Within RPBE//rev-vdW-DF2, the reaction Mo(CH2CHCH2)Cp(CO)2* + O* → Mo(CH2CCH2)Cp(CO)2* + OH* on Mo(321) (remark: the barrier may be far too high, as the path may not begin at the reactant's lowest pose; only an estimate, as no saddle converged) is found to have a ΔE‡ from the separately adsorbed reactants of 1.50 eV. Within ωB97M-V//PBE0-D3(BJ), the gas-phase reaction Ir(acac)3 + HF → IrF(acac)2 + Hacac (acac: acetylacetonato) (remark: not checked against measurements) is found to have an enthalpy of reaction at 298 K of 176.6 kJ/mol, a Gibbs free energy change of the reaction at 298 K and 1 bar of 149 kJ/mol, a Gibbs free energy change of the reaction at 500 K and 1 bar of 129 kJ/mol and a Gibbs free energy change of the reaction at 700 K and 1 bar of 110 kJ/mol. Within HSE06, the O–Hf complex (O_i–Hf_In) in InGaZnO4 (P2/m) (Ga and Zn ordered in rows, charge +2, spin 1/2, on the In site with 6 O at a mean 2.19 Å, about Cs symmetry, nucleus: O with 1 O at 1.32 Å and 2 In at 2.26 to 2.27 Å, part of the defect, 1.32 Å from the atom with the most spin) is found to have a ¹⁷O A-tensor eigenvalue of smallest magnitude of 36.5 MHz, an intermediate-magnitude principal value of the ¹⁷O hyperfine tensor of 40.2 MHz, a ¹⁷O HFC principal value Aii (greatest in magnitude) of -172 MHz and a core-polarization contribution to the ¹⁷O isotropic hyperfine coupling constant of 56.7 MHz. Lu3Ru2Ge3 (Cmcm) (r2SCAN structure, axes a < b < c) was studied in r2SCAN, where its Fermi velocity averaged over the Fermi surface equals 3.61 ×10⁵ m/s. Within r²SCAN+rVV10, the reaction W(CO)6 → W(CO)5* + CO at a full inhibitor layer of aniline (bound by aniline + OH* → C6H6N* + H2O; 4.5 per nm²) on a-Al2O3 with a surface OH coverage of 7.2 per nm² (supercell area of 1.11 nm²) (remark: not checked against measurements; from a constrained structure, not a true saddle; one patch of a glass that a learned potential made; the slab has a lower form) is found to have a transition-state energy relative to the separated reactants of 6.88 eV, an activation barrier relative to the adsorbed state of 7.23 eV and an ETS(inhibited) − ETS(uninhibited), each at its best site of 6.35 eV. Within r²SCAN+rVV10, the reaction [C6H15O3Si]* + HfCp(NMe2)3 → NMe2* + [C6H15O3Si]Hf(C5H5)(NMe2)2* (HfCp(NMe2)3 = (cyclopentadienyl)tris(dimethylamido)hafnium) at a full inhibitor layer of trimethoxy(propyl)silane (bound by Si(nPr)(OMe)3 → SiC6H15O3* + ½ H2; 1.9 per nm²) on bare Ru(0001) surface (supercell area of 1.57 nm²) (remark: not checked against measurements) is found to have an E(adsorbed products) − E(separated reactants) of 0.46 eV. Within r²SCAN+rVV10, the etch step (*O)SiF3 + NH3(g) → *OH + SiF3(NH2)(g) (NH3 breaking the last Si-O back bond; once the site has reacted with 2 HF) on OH-terminated SiO2(101) (α-cristobalite, single silanols, 4.9 OH nm⁻²) (in-plane cell area of 1.63 nm²) (remark: so low a frequency is only rough) is found to have a lower-bound value of the transition structure's imaginary frequency of 140 cm^-1. Si (Fd-3m) doped with 1.56 at.% substitutional In (7.7×10²⁰ cm⁻³) (periodic charge-neutral doping, pristine r2SCAN lattice constants, SOC not included) was studied in TASK on r²SCAN geometries (remark: the same calculation in HSE06 missed its lab check), where its plasma effective mass of holes (undoped host, rigid bands, same carrier density) equals 0.332 m₀ and its unscreened intraband plasma energy ħω_p of the dopant-free host with the Fermi level rigidly shifted to the same hole density equals 1.79 eV. Within r²SCAN+rVV10, the reaction Si-O + NH3 → Si-NH2 + H-O of one molecule with one Si-O bond in amorphous Si2N2O (at one 1.63 Å bond picked for a low transition state, with the attacked Si bonded to 3 O and 1 N, and the leaving O to 2 Si at an angle of 120° to the bond) (remark: barely checked against measurements; a learned potential made the glass; probably about 0.2 eV too low, to judge by coupled cluster on molecules; the attacked bond doesn't fully break) is found to have a transition-state energy relative to the gas-phase molecule and pristine glass of 0.25 eV and an activation energy relative to the molecule's lowest-energy state next to the bond of 1.28 eV. the Si-C bond-breaking step in wet etching of low-k OSG (modeled by the Si(CH3)2(OH)-CH3 cluster) by aqueous F⁻ (microsolvated by 3 additional H2O, c(etchant) = 1 mol/L, direct path without an adduct) was studied in ωB97M-V/SMD//B3LYP-D4 (remark: this method missed its lab check), where its gas-phase electronic contribution to ΔG‡ at 25 °C equals 50.0 kJ/mol, its continuum solvation term of the activation Gibbs energy ΔG‡ at 25 °C equals 71.7 kJ/mol, its zero-point energy contribution to the Gibbs free energy of activation at 25 °C equals -2.4 kJ/mol, its ΔH‡_thermal (25 °C, excl. ZPE) equals 0.2 kJ/mol and its contribution of the entropy of activation to ΔG‡ at 25 °C (−TΔS‡) equals 51.9 kJ/mol. Within rev-vdW-DF2, the reaction CH3N(CH3)CH2C(CH2)O* → CH3N(CH2)CH2C(CH2)O* + H* on Cu(111) is found to have a C–H distance in the transition state, breaking bond of 1.95 angstrom, a magnitude of the TS imaginary frequency with the slab atoms held fixed of 353 cm^-1, a net adsorbate charge at the transition state from Bader analysis of -0.35 e and a ZPE(TS) − ZPE(reactant state) of -0.21 eV. polar o-ZrO2 with 6.25% of the cations replaced by Ce ((111) film with εxx = εyy = -3% in the film plane, one quasirandom Zr30Ce2O64 supercell, monodomain, index 1 for the long axis, index 3 for the polarization direction relative to fluorite) was studied in r²SCAN+rVV10 (remark: not checked against measurements), where its d33,f along the film normal equals -6.50 pm/V. Within HSE06 on r²SCAN geometries, an In atom (bonded to 6 O; 3.92 Å from the defect) at an O vacancy (charge 0; the missing O was bonded to 2 Ga and 1 Zn; nearest metals Zn at 1.5 Å, Ga at 1.6 Å, Ga at 2.3 Å, Ga at 2.5 Å and Ga at 3.4 Å) in non-crystalline In–Ga–Zn oxide with [In]:[Ga]:[Zn] = 2:1:1 (remark: such values missed their lab check, which had only other elements; a learned potential made the glass) is found to have an indium-115 quadrupolar coupling C_Q of -183 MHz. Ti on Si's site next to a vacancy of N in β-Si3N4 (P63/m) (charge -3, spin 1, on the N site with 3 Si at a mean 1.74 Å, about Cs symmetry, nucleus: Si with 3 N at 1.79 to 1.84 Å and 1 Ti at 2.48 Å, 2.48 Å from the atom with the most spin, mean of 2 alike) was studied in PBEsol on HSE06 geometries (remark: the ground state is unsure; the isotropic part lacks core polarization), where its isotropic ²⁹Si hyperfine parameter A_iso equals 45.5 MHz and its A_dip(²⁹Si) (A∥ = A_iso + 2A_dip) equals -1.99 MHz. Within PW6B95-D3(BJ)//ωB97X-D3(BJ), the reaction SiH2I2(g) + Si2H6(g) → SiH3SiHI2(g) + SiH4(g) (remark: not checked against measurements) is found to have a ΔH_rxn at 298 K of -10.3 kJ/mol. Within ωB97X-D3(BJ), gaseous ZrCl4(OMe2)⁺ (doublet, cation of: tetrachloro(dimethyl ether)zirconium) is found to have a ZPVE of 2.381 eV. the Kr–Pd pair (neutral atoms, isolated) (pair energy minus the sum of the isolated-atom energies, lowest state found) was studied in scalar-relativistic PBE0 (remark: not checked against measurements), where its energy relative to the separated atoms at R = 0.7 Å equals 810.5 eV, its energy relative to the separated atoms at R = 0.8 Å equals 500.1 eV, its energy relative to the separated atoms at R = 0.9 Å equals 306.5 eV, its energy relative to the separated atoms at R = 1 Å equals 188.1 eV, its energy relative to the separated atoms at R = 1.1 Å equals 117.2 eV and its energy relative to the separated atoms at R = 1.2 Å equals 74.22 eV. Within HSE06-D3(BJ)//r²SCAN+rVV10, the reaction Al* + CO(g) → Al(CO)* at a top Al atom (originally bonded to 5 F) on α-phase AlF3(11-20) (cell area 1.39 nm²) (remark: not checked against measurements) is found to have a reaction energy for uptake of the ligand of -0.77 eV. the C54 TiSi2(001) / about 10 Å of melt-quenched TiN / C54 TiSi2(001) junction (the lowest in energy of 3 small samples, listed from the bottom up, close-packed rows parallel, with a the shortest axis and c the longest) was studied in r2SCAN (remark: this method missed its lab check; a learned potential made the glass), where its unrelaxed work of separation at the weakest rigid cut equals 3.38 J/m2, its rigid work of separation (between the lower TiSi2 and the TiN) equals 3.38 J/m² and its rigid work of separation (between the TiN and the upper TiSi2) equals 5.22 J/m². Within r²SCAN+rVV10, WCl5 adsorbed on hydroxylated m-ZrO2(-111), 4.5 bridging OH nm⁻² (adsorbed without dissociation, 0.75/nm²) (remark: a bond of the surface opens) is found to have a surface deformation energy of 3.18 eV, an adsorbate deformation energy of 1.52 eV, an adsorbate-surface interaction energy E_int at the adsorbed geometry of -8.08 eV, a change in nonlocal dispersion energy on adsorption of -0.64 eV, a change in zero-point energy upon adsorption of 0.02 eV and a highest harmonic vibrational frequency of the adsorbate of 379 cm^-1. The reaction O-H* + InMe3 → O-InMe2* + CH4 (first ligand exchange) on hydroxylated monoclinic HfO2(001), with 7.6 bridging OH per nm² (1.06 nm² cell) was studied in transition-state theory on rev-vdW-DF2//r²SCAN+rVV10 (remark: r2SCAN+rVV10 missed its lab check on barriers), where its common logarithm of the reaction rate in s⁻¹ per open site under 1 Torr of reactant gas at 300 °C equals 4.3, its common logarithm of the reaction rate in s⁻¹ per open site under 1 Torr of reactant gas at 400 °C equals 3.6, its log10 of the rate constant (s⁻¹) for reaction from the adsorbed state at 100 °C equals 7.8, its log10 of the rate constant (s⁻¹) for reaction from the adsorbed state at 200 °C equals 8.9, its log10 of the rate constant (s⁻¹) for reaction from the adsorbed state at 300 °C equals 9.7 and its log10 of the rate constant (s⁻¹) for reaction from the adsorbed state at 400 °C equals 10.2. Within PBE0-D3(BJ)/SMD//B3LYP-D4, the aqueous-phase reaction between H2O2 and Ge(SiH3)2(OSiH3)2 forming H2O and Ge(SiH3)(OSiH3)3 (pure water as a continuum only, non-dissociated solutes at 1 mol/L) (remark: checked against only a few measurements) is found to have a ΔG of reaction (25 °C) of -434.2 kJ/mol. N on Si's site next to interstitial C in diamond cubic Si (Fd-3m) (in its lowest form at each charge) was studied in HSE06, where its lowest eigenvalue of the elastic dipole tensor in charge state 0 (positive for lattice expansion) equals -24.2 eV, its second-largest principal component of the elastic dipole tensor for charge state 0 (positive if the defect expands the lattice) equals -12.2 eV and its highest principal component of the elastic dipole tensor, P_max (charge state 0, positive for expansion of the host) equals -1.6 eV. Within scalar-relativistic ωB97M-V, an isolated pair of neutral Zr and Re atoms (lowest electronic state found, relative to the separate atoms) (remark: not checked against measurements; lacks spin-orbit coupling, which matters here) is found to have an energy relative to the separated atoms at R = 1.1 Å of 132.1 eV, an energy relative to the separated atoms at R = 1.2 Å of 78.97 eV, an energy relative to the separated atoms at R = 1.3 Å of 46.15 eV, an energy relative to the separated atoms at R = 1.4 Å of 25.79 eV, an energy relative to the separated atoms at R = 1.5 Å of 13.33 eV and an energy relative to the separated atoms at R = 1.6 Å of 5.961 eV.